B_Si defect coordinated to 1 Ti and 4 Si at site 1 in plane 2 of Si/a-Ti0.50Si0.50 junction sample 11
functional: HSE06 with spin–orbit coupling
segregation energy from the bulk: -0.688 eV
shift of the electron barrier: 0.101 eV

Σ7 twist (0001) grain boundary in Ru with S in hole 1 and S in hole 2 and S for its roomy atom and S for its tight atom
functional: r2SCAN (on a learned potential's structure)
specific resistance: 0.9538 fΩ m²